formula	space group	system	theory	remark	result
BuNH2 adsorbed on amorphous Si3N4 with 4.3 NH2 and 4.3 NH per nm²	-	associative (non-dissociative) adsorption at 0.86 nm⁻²	RPBE-D3//r2SCAN+rVV10	not checked against measurements; one small patch, and a learned potential made the glass; the surface is metastable, as it has a lower form; a bond of the surface opens	adsorbate binding energy E<sub>b</sub> (more negative = stronger binding) -1.07 eV
Ir(111) slab with a p(2×2) array of O adatoms in threefold fcc positions (¼ monolayer)	-	C atom (bonded to H, N and C; one of 2 alike) of intact adsorbed pyridine, areal coverage of 0.98 per square nanometer	RPBE ΔSCF on r2SCAN+rVV10 geometries	not checked against measurements; at best metastable, as a reacted form is lower	core-level C 1s binding-energy shift (relative to C bonded to H, N and C in gaseous pyridine, after adding the adsorbate-free surface's work function) -0.90 eV
gaseous Mg(acac)2(py)	-	acac: acetylacetonato, py: pyridine	PBE0-D3(BJ)	-	closest Mg-O separation between the central atom and its ligands 1.981 angstrom; longest Mg–O distance from central atom to ligand 2.014 angstrom; Mg-N bond length (central atom to ligand) 2.200 angstrom; intrinsic atomic orbital charge on the central Mg 1.63 e; Bader partial charge on the Mg centre 1.77 e
Ge	Fd-3m	interstitial Fe at the intrinsic stacking fault on (111), charge 0, relative to its lowest site in the bulk	r2SCAN (VASP)	not checked against measurements	site energy ΔE for 6-fold Ge coordination, 0.0 Å from the central plane of the planar defect -0.116 eV; site energy ΔE for 3-fold Ge coordination, 0.8 Å from the central plane of the planar defect 0.210 eV; site energy ΔE for 6-fold Ge coordination, 1.6 Å from the central plane of the planar defect -0.136 eV; site energy ΔE for 4-fold Ge coordination, 1.6 Å from the central plane of the planar defect 0.168 eV; site energy ΔE for 6-fold Ge coordination, 3.3 Å from the central plane of the planar defect 0.037 eV; site energy ΔE for 6-fold Ge coordination, 11.5 Å from the central plane of the planar defect 0.170 eV
substitutional hydrogen on an oxygen site, H_O, in amorphous indium gallium zinc oxide (In:Ga:Zn = 5:1:6)	-	-	HISS	a learned potential made the glass; not checked against measurements; leaves out levels buried in the valence band; some of its traps are shallow in r2SCAN, and may ionise in a larger cell	standard deviation over sites of the occupied Kohn-Sham defect level, charge -1 0.35 eV
Si(111) with an on-top H monolayer (one per top Si) plus an additional 0.9 HF per nm²	-	recoil ejection of SiF from the surface, 1.15 nm² cell, 0 K, initial velocity along the outward normal given to the whole SiF unit, which is anchored by 3 Si-Si bonds and whose Si sits 1.63 Å below the top atom	r2SCAN molecular dynamics	this method missed its lab check on differences between elements' cohesive energies; the threshold for a recoil of one of its atoms alone could be quite different	energy threshold for recoil-induced ejection (E<sub>thr</sub>) 8.79 eV; threshold recoil energy / frozen-atom removal energy 1.33
rock-salt magnesia	-	C<sub>O</sub>, [defect] = 1×10²⁰ cm⁻³, q = -2, ignoring scattering from mobile carriers	HSE06 (partly with r2SCAN force constants) + T-matrix and Boltzmann transport	the same calculation in r2SCAN missed its lab check on dopants that give free carriers	mode-averaged phonon scattering rate at 2 THz due solely to defect-induced mass disorder 0.0022 ns⁻¹; mode-averaged phonon scattering rate at 3 THz due solely to defect-induced mass disorder 0.011 ns⁻¹; mode-averaged phonon scattering rate at 4 THz due solely to defect-induced mass disorder 0.031 ns⁻¹; mode-averaged phonon scattering rate at 6 THz due solely to defect-induced mass disorder 0.12 ns⁻¹; mode-averaged phonon scattering rate at 8 THz due solely to defect-induced mass disorder 0.18 ns⁻¹; mode-averaged phonon scattering rate at 12 THz due solely to defect-induced mass disorder 8.1 ns⁻¹
LaGa<sub>6</sub>	P4/nbm	r2SCAN-optimized geometry	r2SCAN	-	ballistic-limit conductance per cross-sectional area, current crossing the (001) plane 0.171 ×10¹⁵ S/m²; ballistic-limit conductance per cross-sectional area, current crossing the (100) plane 0.277 ×10¹⁵ S/m²; ballistic-limit conductance per cross-sectional area, current crossing the (110) plane 0.308 ×10¹⁵ S/m²; ballistic-limit conductance per cross-sectional area, current crossing the (101) plane 0.250 ×10¹⁵ S/m²; ballistic-limit conductance per cross-sectional area, current crossing the (111) plane 0.281 ×10¹⁵ S/m²
COH* → OH* + C* on Al-terminated θ-CuAl<sub>2</sub>(001)	-	-	r2SCAN+rVV10//rev-vdW-DF2	the same calculation in rev-vdW-DF2 missed its lab check	energy barrier for the surface reaction from the adsorbed initial state 0.34 eV
P-decorated Σ5 (310)[001] symmetric tilt grain boundary in bcc Mo	-	interstitial segregant, 1.27 atoms/nm² of boundary	LAK + Landauer transport	the same calculation in r2SCAN missed its lab check on pure metals' clean boundaries; may not be converged	Δγ<sub>GB</sub> (specific resistance change from the clean GB) 0.077 fΩ m²; RA 0.780 fΩ m²; R̄ 48.0 %; Landauer–Büttiker conductance per unit area 0.6150 ×10¹⁵ S/m²
substitutional hydrogen on an oxygen site, H_O, in amorphous indium gallium zinc oxide (In:Ga:Zn = 1:3:2)	-	mean value over the sites	r2SCAN + transition-state theory	a learned potential made the glass; not checked against measurements	log10 of the hop rate (s⁻¹) for the lowest-barrier H jump between metal atoms, charge state +1, 100 °C -8.9; log10 of the hop rate (s⁻¹) for the lowest-barrier H jump between metal atoms, charge state +1, 250 °C -2.5; log10 of the hop rate (s⁻¹) for the lowest-barrier H jump between metal atoms, charge state +1, 400 °C 1.1
Rh(cyclo[C(CHCH<sub>3</sub>)CHCHCHCH])(CO)<sub>2</sub> on Rh(111)	-	-	rev-vdW-DF2	a ligand is bound by another atom than usual; some starts fell apart, so it may be short-lived	total net Bader charge summed over the adsorbate atoms -0.52 e; ΔWF on adsorption, 1.57 nm² per adsorbate -0.63 eV; top harmonic vibrational frequency of the adsorbed species 3098 1/cm